First-principles data

Calculations on a (111) slab of Ag3In (~10 Å thick, outermost In replaced by Sn) with PBEsol (remark: doubtful) yield a D(E) averaged from about 0.2 eV below to about 0.2 eV above EF of 0.441 states/eV per atom.
Calculations on the indium(I) iodide(100) surface (No. 63) (d_slab = 9.5 Å) with PBE0@PBE yield a valence band maximum below the vacuum level of 5.9 eV.
With r²SCAN, we obtain for Ti4Si3Ge (Fmmm) an a of 7.284 Å, a b-axis lattice constant of 7.587 Å and a lattice parameter c of 8.566 Å.
With PBE, we obtain for the (0001) surface of InAl3 (P63/mmc) (12.8 Å film) an E_vac − EF of 3.9 eV.
Calculations on the ordered Ga0.2Al0.8P(100) surface (No. 82) (d_slab = 17.4 Å) with r²SCAN yield a valence band maximum below the vacuum level of 5.8 eV.
Calculations on Li substituting for Zn in Mg2ZnO3 (P2/m) (1 in 8) with r2SCAN+rVV10 yield a calculated largest spacing between adjacent energy levels near the Fermi level of 3.708 eV and a calculated HOMO-LUMO energy gap ΔEHL of 0.000 eV.
Calculations on the Mg3Au(0001) surface (No. 165) (d_slab = 12.9 Å) with PBE yield a surface energy of 0.8 J m-2.
With PBEsol, we obtain for the (010) surface of CoNiGeSi (Pmn21) (5.3 Å film) a surface energy of 2.3 J m-2.
Calculations on a Ge-on-In substitution (site 3 of 3) in ordered In1.5Al0.5O3 (No. 146) (16.7% Ge doping) with HSE06 (remark: doubtful: the moment doesn't fit the electron count, so bands are partly filled on this k-mesh) yield a calculated largest spacing between adjacent energy levels near the Fermi level of 2.328 eV, a calculated HOMO-LUMO energy gap ΔEHL of 0.000 eV, a cell spin magnetic moment of 0.778 Bohr magnetons and a highest spin magnetic moment among all atomic sites of 0.279 Bohr magnetons.
With LDA, we obtain for an isolated sheet of SbVSe4 (No. 10) (2L) (remark: doubtful: the cells may differ in a second way, such as a distortion that only some of them made, so their differences needn't come from the stated change) a D(E) averaged from about 0.2 eV below to about 0.2 eV above EF of 0.364 states/eV per atom and a highest spin magnetic moment among all atomic sites of 0.000 Bohr magnetons.
Calculations on a Sb-on-Si substitution (next to 4 Hf, 2 Si and 3 Ti) in ordered Hf0.5Ti0.5Si (No. 11) (1 out of 16) with PBEsol (remark: doubtful: the average over energy may be far from the value at the Fermi level itself, and can even change the other way) yield a D(E) averaged from about 0.4 eV below to about 0.4 eV above EF of 0.383 states/eV per atom.
With PBEsol, we obtain for ordered Cd0.5Zn0.5S (No. 156) a cell volume per atom of 22 Å³/atom.